Calculated properties

Compound	Symmetry	Method	Formation energy from the elements [eV atom⁻¹]
AuS₂₄Sc₂₃Se₂₄	#1	r²SCAN	-1.61